Calculated properties

compound, space group, system, method, remark, result
"GaN(0001) with OH on three of every four top Ga atoms and H2O on the fourth, with adsorbed F2", -, "coverage 0.95 per nm², reacted: split into 2 × F (on Ga), 1 F-F bond opened", r²SCAN+rVV10, "not checked against measurements; the slab has an unscreened polarization field; the surface is metastable, as it has a lower form; other products may be lower", E_ads for reactive adsorption from the gas phase (negative if exothermic) -3.19 eV
the aqueous equilibrium [In(C3H4N2)2(H2O)4]³⁺ ⇌ [In(C3H4N2)2(OH)(H2O)3]²⁺ + H⁺, -, "ligand, in any protonation state: pyrazole", r²SCAN-D4/SMD//B3LYP-D4 with 12 explicit outer waters, the same calculation in ωB97M-V/SMD missed its lab check; the method's mean absolute error on like measurements is 2.6 log units, pK_a at 25 °C -0.2
amorphous InGaZnO4 with 6.9 OH per nm², -, "band of the symmetric C-H stretch of CH2 bonded to C and N (2 modes per cell) at the reacting site before the step O-H* + O-SiH2(NEt2)* → (O)2SiH2* + HNEt2 (earlier: SiH2(NEt2)2 binds at O-H and loses NEt2 as HNEt2), 1.2 nm² cell", rev-vdW-DF2, "one small patch, and a learned potential made the glass", mean bond distance of the stretching bonds 1.106 angstrom
fluorinated rutile SnO2(110) (9.3 F/nm²), -, "reaction Sn(SCH3)3* + F* + CH3SH(g) → Sn(SCH3)4* + HF(g) at a top Sn atom (originally bonded to 5 O and 1 F), surface area of 1.29 nm² per cell", HSE06-D3(BJ)//r²SCAN+rVV10, not checked against measurements; a state may be metastable; sensitive to the slab's thickness, ligand-uptake reaction energy 0.80 eV
Ti(CH3NCH2)(N(CH3)2)3 adsorbed on Si/Ti-terminated C54-TiSi2(131) (axes a < b < c), -, -, rev-vdW-DF2, -, shortest adsorbate-to-substrate N–Ti bond distance 2.12 angstrom; carbon–hydrogen bond length in the adsorbate 1.15 angstrom; length of the longest Ti-N bond within the adsorbed species 2.19 angstrom; length of the longest C-N bond within the adsorbed species 1.48 angstrom
4H-SiC, -, "Si antisite on the C site complexed with a H interstitial defect (Si_C–H_i), C k-site, spin moment 1 μB at q = 0, 0 μB at q = -1, not the ground-state structure at q = 0 but a metastable one", HSE06 + one-dimensional multiphonon theory, "one charge is never the lowest (negative U); other routes probably dominate; such values missed their lab check badly, and real capture can be far faster", "direct MPE electron capture cross section at room temperature (initial charge 0) 9.5e-23 cm²; direct MPE electron capture cross section at 150 K (initial charge 0) 5.5e-23 cm²; direct MPE electron capture cross section at 450 K (initial charge 0) 2.8e-22 cm²; electron trapping coefficient at room temperature via direct multiphonon emission, trap charge state 0 prior to capture 1.9e-15 cm³/s; Ea of the electron capture cross section around 300 K, defect initially in charge state 0 0.05 eV; direct MPE hole capture cross section at room temperature (initial charge -1) 1.2e-20 cm²"
perovskite BaTiO3/BaZrO3 (110) superlattice, -, "(1/1) cation-plane superlattice, fully relaxed to zero stress, SG P4mm, pseudocubic setting a ≤ b, single-domain, 0 K, constant strain", GGA-PBEsol, "the same calculation in r2SCAN+rVV10 missed its lab check; the cell is polar, so this may be a frozen ferroelectric's response", directionally averaged static relative permittivity εr 56.3; zero-frequency relative permittivity along the layer normal 69.6; a-axis static dielectric constant 69.6; zero-frequency dielectric constant for E ∥ b 69.6; static εr along c 29.6
monoclinic Al7BN8, No. 8, "Ru interstitial defect (Ru_i), ordered phase of the alloy", r2SCAN meta-GGA, -, "shortest Ru–N separation, defect charge +4 2.01 angstrom; shortest Ru–N separation, defect charge +3 2.01 angstrom; shortest Ru–N separation, defect charge +2 2.11 angstrom; shortest Ru–B separation, defect charge 0 1.81 angstrom; shortest Ru–B separation, defect charge -1 1.84 angstrom; shortest Ru–B separation, defect charge -2 1.86 angstrom"
excess sulfur atom in a-Ti37Al27C36, -, averaged over cells, r²SCAN on a learned potential's geometries, a learned potential made the glass, mean hop length along the easiest spanning path 1.4 angstrom
amorphous In-Ga-Zn oxide (In:Ga:Zn = 1:2:1), -, "Zn atom (bonded to 4 O at 1.94 to 2.03 Å), defect-free, quenched sample 5", r2SCAN meta-GGA, such values missed their lab check; a learned potential made the glass, C_Q(⁶⁷Zn) 16.5 MHz; asymmetry parameter of the nuclear quadrupole interaction 0.69
cyclo[CH2CH2CH2CHCH] adsorbed on Al-terminated NiAl(100), -, -, rev-vdW-DF2, this method missed its lab check on binding energies, "adsorption Gibbs free energy ΔG_ads(T, p) at T = 200 °C and p = 10 Pa, harmonic approximation -0.49 eV; adsorption Gibbs free energy ΔG_ads(T, p) at T = 300 °C and p = 10 Pa, harmonic approximation -0.22 eV; adsorption Gibbs free energy ΔG_ads(T, p) at T = 400 °C and p = 10 Pa, harmonic approximation 0.06 eV"
a-InGaZnO (In:Ga:Zn = 1:3:6), -, nearest metal to an H on metal at an O vacancy holding one H (charge +1), r²SCAN ΔSCF, not checked against measurements; a learned potential made the glass; some sites include a lasting rearrangement of the glass, site-to-site variation (1σ) in the Ga 2p core-level shift across the 13 sites where the atom in question is Ga 0.25 eV; site-to-site variation (1σ) in the Zn 2p core-level shift across the 9 sites where the atom in question is Zn 0.19 eV
bare bixbyite In2O3(111), -, "C atom (bonded to 3 H and N; one of 2 alike) of intact adsorbed SiMe3(NMe2), coverage 0.56 per nm²", PBEsol ΔSCF on r²SCAN+rVV10 geometries, "its lab check passed, but had no case like this", binding energy Eb of the carbon 1s level with respect to the vacuum level of the surface without adsorbates (calibrated to one measured line) 291.31 eV
SiH2(NHtBu)2 adsorbed on α-cristobalite SiO2(101) with 4.9 F per nm², -, "coverage 0.61 × 10¹⁴ cm⁻², molecular state", RPBE-D3//r²SCAN+rVV10, not checked against measurements, adsorption energy (negative if bound) -0.54 eV
S diffusion into the Pd(111) surface, -, "θ_S = 1.7 atoms/nm², lowest surface minimum → lowest subsurface minimum ≤ 2.15 Å deep", r²SCAN+rVV10 + harmonic transition-state theory on rescaled rev-vdW-DF2 geometries and vibrations, not checked against measurements, "log₁₀ k (T = 200 °C, k in s⁻¹) -5.5; log₁₀ k (T = 300 °C, k in s⁻¹) -2.3; log₁₀ k (T = 400 °C, k in s⁻¹) -0.1"
surface-hydroxylated anatase TiO2(001) (4.7 OH_t/nm²), -, "Si atom (in SiH3; bonded to 3 H, and to O of the surface) of the adsorbed product of the step O-H* + SiH3(NiPr2) → O-SiH3* + HNiPr2, adsorbed at an areal density of 0.78/nm²", HSE06 ΔSCF on r²SCAN+rVV10 geometries, "its lab check passed, but had no case like this; the real surface's full reconstruction is left out; the product may have lower forms", binding energy Eb of the silicon 2p3/2 level with respect to the vacuum level of the surface without adsorbates (calibrated to one measured line) 106.72 eV
Ba-substituted polar orthorhombic ZrO2 with Ba on 6.25% of cation sites and 3.12% of the O sites vacant to compensate it, -, "(111) thin film, 0% epitaxial strain, one Zr30Ba2O62 SQS supercell, lowest unconstrained path found for ferroelectric switching of 32 f.u.", r²SCAN+rVV10, -, V/N_cation at the transition state 34.41 Å3; theoretical band gap (at the transition state) 4.14 eV
hexagonal Hf, No. 194, solute Ge atoms, PBEsol on r²SCAN geometries, the same calculation in r2SCAN missed its lab check on differences between solutes, "Q_vac (equilibrium, from the most stable site) 3.11 eV"
Al(CH3)2 adsorbed on Al-terminated θ-CuAl2(001) precovered with 3.8 (Cp) per nm², -, in-plane cell area 1.83 nm², optB88-vdW//rev-vdW-DF2, the same calculation in rev-vdW-DF2 missed its lab check on clean surfaces; the surface itself rearranges; an adsorbed state may be short-lived; the search may have missed a lower arrangement of the layer; the clean surface's cell may differ in width, change in E_ads with respect to the pristine surface (positive = less strongly bound) 0.58 eV
"loss of one H atom from adsorbed BH3 to the Mo(321) surface, leaving BH2* and H*, at a bromine precoverage of 7.2 atoms per nm²", -, in-plane cell area 1.11 nm², RPBE//rev-vdW-DF2, any barrier to entering the layer is left out, energy of the activated complex relative to the reactant in the gas phase -1.62 eV
dissociation of adsorbed CCO into adsorbed C2 and O on Ir(100), -, -, harmonic transition-state theory on r²SCAN+rVV10//rev-vdW-DF2, the same calculation in rev-vdW-DF2 missed its lab check on barriers, "base-10 logarithm of the forward reaction rate constant in s⁻¹ at 200 °C -14.5; base-10 logarithm of the forward reaction rate constant in s⁻¹ at 300 °C -9.9; base-10 logarithm of the forward reaction rate constant in s⁻¹ at 400 °C -6.6; log10(k_rev/s⁻¹) at 300 °C, per site at unit coverages -1.1"
Ti incorporated on the Si sublattice where Si-terminated CoSi2(111) meets Ru(0001) in a coincidence lattice, -, "areal solute density 1/0.86 nm⁻², commensurate 7:13 surface cells, θ = 5.2°, ε(Ru) = 2%, 2%", r2SCAN meta-GGA, "this method missed its lab check; an idealized interface, with no sites tried inside the Ru; the conductor would break within itself first", "Δ(2γ_int) per solute atom in the Rice-Wang model, solute on the Ru fracture surface (negative = embrittling) 1.92 eV; change in work of separation per area for cleavage that leaves the solute on ruthenium 0.36 J/m2"
(0001)-oriented β-Si3N4 with 6.0 NH2 and 6.0 NH surface species per nm², -, "band of the Si-N stretch of NH2 bonded to Si (2 modes per cell) at the reacting site after the step N-H* + HfCp(NMe2)3 → N-Hf(C5H5)(NMe2)2* + HNMe2, in-plane cell area of 1.5 nm²", GGA-PBEsol, the product may have lower forms, mean bond distance of the stretching bonds 1.727 angstrom
interstitial H near the Si(001)/SiO2 interface, -, "site in a-SiO2 at 0.6 Å from interface no. 1, coordinated by 2 Si in the +1 state and by 1 Si in the -1 state", HSE06 hybrid DFT, one site in one model; a metastable level; its rebonding leaves an atom further out short of a bond; this method missed its lab check; includes rebonding, optical (vertical) transition level ε_opt(0→-1) above the valence band edge of Si 1.10 eV; lattice relaxation energy following the vertical 0 → -1 transition 0.31 eV; mass-weighted distortion ΔQ (0/-1) 7.8 amu^½ Å